First-principles data

Ag2In5 (space group I4/mmm), Cd replacing In (Cd_In) (site 2 of 3), 1/25 substitution
functional: PET-MAD-S 1.6 (machine-learned potential)
substitution energy E_sub: -0.1 eV

CaGeO3 wollastonite, Pt replacing Ge (Pt_Ge) (site 2 of 3), 1/6 substitution
functional: HSE06
computed widest band gap in the vicinity of the Fermi level: 1.968 eV
computed electronic gap between occupied and empty levels: 1.915 eV
net spin magnetization integrated over the cell: 2 μB
maximum spin magnetic moment on a single atom: 0.730 μB